- monoclinic HfVSe3Te (Pm, No. 6): HSE03 calculated band gap 0.0 eV
- monoclinic Ga2Y3N5 (C2/m, No. 12): r2SCAN meta-GGA calculated band gap 1.7 eV
- MgLi2SnS4 (I-42m): HSE06 hybrid DFT calculated band gap 3.4 eV
- CaMgSb (I4/mmm): HSE06 hybrid DFT calculated band gap 0.0 eV
- C26H26Br2N2Se3 (P-1): HSE06+D3(BJ) (remark: doubtful: the cell isn't fully relaxed) calculated band gap 1.6 eV
- CaCrRh2 (P4/mmm): r2SCAN-L calculated band gap 0.0 eV
- rhombohedral Cd2SnGeS6 (R3, No. 146), in the Zn2SnGeS6 lattice: HSE06+D3(BJ) calculated band gap 1.4 eV
- monoclinic SiIBr2 (C2/m, No. 12): HSE06+D3 calculated band gap 4.5 eV